Calculated properties

## Ru(0001), with a quarter layer of O in hcp hollows (2×2), N atom (bonded to 3 C) of intact adsorbed NEt3, coverage 0.99 per nm²
RPBE ΔSCF on r²SCAN+rVV10 geometries results
remark: not checked against measurements
core-level N 1s binding-energy shift (relative to N bonded to 3 C in gaseous NEt3, after adding the adsorbate-free surface's work function): -0.40 eV

## clean (100) facet of the cubic polymorph of TaN (distorted structure), N atom (in H4NSi2; bonded to 2 Si, and to Ta of the surface) of reacted trisilylamine (split into SiH2 (on N and Ta), 3 × H (on Ta) and H4NSi2 (on N and Ta)), adsorbate coverage of 0.65 per nm²
r²SCAN ΔSCF on r²SCAN+rVV10 geometries results
remark: not checked against measurements; the thin slab distorts; the surface is metastable, as it has a lower form; the slab is probably too thin, so it may be 0.4 eV off; other products may be lower
shift in N 1s core ionisation energy (binding energy plus adsorbate-free surface work function) relative to nitrogen attached to 3 Si in SiH₃(NSi₂H₆) gas: -3.52 eV
initial-state N 1s binding energy shift (vs. N bound to 3 Si in gaseous SiH₃(NSi₂H₆), work function of the adsorbate-free surface added): -0.98 eV
screening contribution to the N 1s binding energy shift with respect to N bound to 3 Si in gaseous SiH₃(NSi₂H₆), with the work function of the adsorbate-free surface added: -2.54 eV

## α-cristobalite SiO₂(101) surface with 4.9 single silanol groups per nm², N atom (in C6H17N3Sn; bonded to 2 C and Sn; accepting an H bond from O; one of 3 alike) of the adsorbed product of the step O-Sn(NMe2)3* + H → O-Sn(NMe2)2(NMeCH2)* + H2 (earlier: Sn(NMe2)4 binds at O-H and loses NMe2 as HNMe2), adsorbate coverage of 0.61 per nm²
r²SCAN ΔSCF on r²SCAN+rVV10 geometries results
remark: not checked against measurements; the product may have lower forms; less sure, as electrons probably drifted into a level that the hole pulls down
N 1s XPS peak shift in binding energy, referenced to the N site bonded to 2 C and Sn in the gas-phase TDMASn precursor: 0.99 eV
final-state (screening) part of the N 1s shift (relative to N bonded to 2 C and Sn in gaseous Sn(NMe2)4): -0.70 eV

## bare TiN(100), N atom (in C6H18HfN3; bonded to 2 C and Hf, and to Ti of the surface; one of 2 alike) of the adsorbed product of the step Hf(NMe2)4 → Hf(NMe2)3* + NMe2*, coverage 0.86 per nm²
RPBE ΔSCF on r²SCAN+rVV10 geometries results
remark: not checked against measurements; the program warned about the relaxation's electronic state; the product may have lower forms; the hole is probably overscreened in this small cell
N 1s core-level shift relative to N bonded to 2 C and Hf in gas-phase Hf(NMe2)4 (adsorbate-free surface's work function added): -1.00 eV

## c-boron nitride, vacant N site neighboring a H interstitial, charge 0, atom: N with 4 B at 1.52 to 1.56 Å, 2.1 Å from the defect
PBEsol ΔSCF on r²SCAN geometries results
remark: such values missed their lab check
N 1s core-level shift relative to the perfect crystal: -0.25 eV

## pristine Mo(110), N atom (in C6H16NSi; bonded to 2 C and Si) of reacted SiH3(NiPr2) (split into C6H16NSi (on Mo) and H (on Mo)), adsorbate coverage of 0.89 per nm²
r²SCAN ΔSCF on r²SCAN+rVV10 geometries results
remark: not checked against measurements; other products may be lower
N 1s binding energy plus the adsorbate-free surface's work function, minus the 1s binding energy of N bonded to 2 C and Si in gaseous SiH₃(NiPr₂): -1.05 eV
initial-state part of the N 1s shift (relative to N bonded to 2 C and Si in gaseous SiH3(NiPr2), after adding the adsorbate-free surface's work function): 1.18 eV
final-state (screening) part of the N 1s shift (relative to N bonded to 2 C and Si in gaseous SiH3(NiPr2), after adding the adsorbate-free surface's work function): -2.23 eV

## pristine Rh(111), N atom (bonded to 2 C and Si, and to Rh of the surface; one of 2 alike) of intact adsorbed SiH(NMe2)3, adsorbate coverage of 1.01 per nm²
PBEsol ΔSCF on r²SCAN+rVV10 geometries results
remark: not checked against measurements; partly dissociated, with a bond stretched by over 18%; at best metastable, as a reacted form is lower
work-function-corrected N 1s BE shift (adsorbate-free surface Φ added) relative to N coordinated to 2 C and one Si in tris(dimethylamino)silane (TDMAS) vapor: -0.23 eV

## 4H-SiC(0001) surface with one OH bonded to each topmost Si atom, N atom (in C8H25HfN4; bonded to 2 C and Hf; accepting an H bond from O; one of 2 alike) of reacted Hf(NMe2)4 (turned into C8H25HfN4 (with H from the slab, on O)), adsorbate coverage of 1.02 per nm²
HSE06 ΔSCF on r²SCAN+rVV10 geometries results
remark: not checked against measurements; an idealized termination; other products may be lower
N 1s core-electron binding energy shift (ΔCEBE) relative to N coordinated by 2 C and one Hf in the free TDMAH molecule: -0.16 eV

## wurtzite AlN in P63mc, Si on N's site, charge -1, atom: N with 4 Al at 1.85 to 1.90 Å, 3.2 Å from the defect
PBEsol ΔSCF on r²SCAN geometries results
remark: such values missed their lab check
N 1s core-level shift relative to the perfect crystal: -0.70 eV

## zinc-blende gallium(III) arsenide in F4̄3m, N interstitial, charge -1, atom: N with 1 As at 1.84 Å and 2 Ga at 1.87 to 1.91 Å, part of the defect
r²SCAN ΔSCF results
remark: such values missed their lab check; one k-point can split like atoms by about 0.3 eV
N 1s core-level shift with respect to N_As in the 0 charge state: -1.89 eV
initial-state N 1s binding-energy shift with respect to the N_As defect with charge 0: -2.22 eV
final-state contribution to the N 1s core-level shift relative to N on the As site in charge state 0: 0.33 eV

## β-Si₃N₄(0001) slab terminated by 6.0 NH₂ and 6.0 NH per square nanometer of surface, N atom (in C2H11AlHfN3; bonded to 2 H and Hf; accepting an H bond from N) of the adsorbed product of the step Hf-N-H* + AlMe3 → Hf-N-AlMe2* + CH4 (earlier: HfCl4 binds at N-H and loses Cl as HCl, then NH3 replaces the grafted group's Cl with NH2, releasing HCl (three times)), adsorbate coverage of 0.67 per nm²
HSE06 ΔSCF on r²SCAN+rVV10 geometries results
remark: not checked against measurements; the product may have lower forms
N 1s BE shift from N with 3 bonded H neighbors in NH₃ vapor: -4.81 eV

## diamond-cubic Ge in Fd-3m, N on Ge's site next to P on Ge's site, at the measured lattice, charge 0, atom: N with 3 Ge at 1.94 Å, part of the defect
r²SCAN ΔSCF results
remark: such values missed their lab check; one k-point can split like atoms by about 0.3 eV
N 1s core-level shift with respect to N_Ge in the -1 charge state: 0.31 eV
initial-state N 1s binding-energy shift with respect to the N_Ge defect with charge -1: 0.22 eV
final-state contribution to the N 1s core-level shift relative to N on the Ge site in charge state -1: 0.09 eV